DFT results

Calculations on a freestanding (011)-oriented ZrO2 thin film 8 cation layers thick, cut from the ferroelectric orthorhombic Pca2_1 phase (ε_biaxial = +1.5%, 1 OH⁻(ads) on P+ and 1 H⁺(ads) on P− per cell of area 39 Å², polar axis ∥ [001]) with r2SCAN+rVV10 (remark: not checked against measurements) yield a γ_surf (mean of both faces, relative to the equally strained crystal and free H2O at 0 K) of 1.35 J m⁻², an energy relative to the bulk monoclinic (P21/c) phase without strain and free H2O at 0 K of 460.9 meV per cation and a parent-crystal energy at the film's strain, referenced to the bulk monoclinic P21/c phase at zero strain of 51.0 meV per cation.
With PBEsol on r2SCAN+rVV10 geometries, we obtain for an unsupported 8-cation-layer Hf0.5Zr0.5O2 (100) slab cleaved from the tetragonal P42/nmc phase (indexed using lattice parameters 3.6, 3.6 and 5.2 Å, alternating planes of hafnium and zirconium, uptake of 1 H2O per 37 Å² cell on each face) (remark: the same calculation in r2SCAN+rVV10 missed its lab check; it may have no barrier to the lower form; only metastable) a γ_surf (mean of both faces, relative to the crystal and free H2O at 0 K) of 0.64 J m⁻².
Calculations on a free-standing (001) film of 3 cation layers cut from α-PbO2-type (Pbcn) TiO2 (indexed on a 4.5 × 5.5 × 4.9 Å cell, bare) with r2SCAN on r2SCAN+rVV10 geometries (remark: not checked against measurements) yield a γ_surf (mean of both faces) of 1.44 J m⁻² and a magnitude of the vacuum-level step across the film of 0.00 eV.
With one-shot HSE06 on r2SCAN+rVV10 orbitals and geometries, we obtain for a freestanding rutile-type SnO2 (P42/mnm) nanosheet with (100) faces and a thickness of 6 cation layers (2×1 in-plane cell, uptake of 1 NH3 per face per 30 Å²) (remark: not checked against measurements) a γ_surf (mean of both faces, relative to the crystal and free NH3 at 0 K) of 0.55 J m⁻², an E − E(bulk P42/mnm rutile + free NH3) at 0 K of 172.4 meV per cation and a total-energy change on adsorption per NH3 added to the pristine slab (negative if stabilizing) of -1.514 eV.
Calculations on a freestanding (100)-oriented HfO2 thin film 6 cation layers thick, cut from the ferroelectric orthorhombic Pca2_1 phase (polar c axis, coverage of 1 HF per 25 Å² on each face) with one-shot HSE06 on r2SCAN+rVV10 orbitals and geometries (remark: not checked against measurements) yield a γ_surf (mean of both faces, relative to the crystal and free HF at 0 K) of 0.12 J m⁻², a ΔE vs. bulk m-phase (P21/c) and free HF at 0 K of 104.0 meV per cation, an energy of the uncleaved crystal above the bulk monoclinic phase (space group P21/c) of 71.9 meV per cation and a total-energy change on adsorption per HF added to the pristine slab (negative if stabilizing) of -2.222 eV.
Calculations on the (211) surface of Mo3Al in Pm-3n (outer planes as cut: Mo2/Al2Mo2/Mo2/Mo2 at depths of 0.0/0.5/1.0/2.0 Å) with optB88-vdW//rev-vdW-DF2 (remark: not checked against measurements) yield a γ_surf of 2.97 J m⁻².
With LDA on rescaled PBEsol geometries, we obtain for the (331) surface of Rh in Fm-3m (unreconstructed, vicinal to (111)) (remark: not checked against measurements) a γ_surf of 3.02 J m⁻².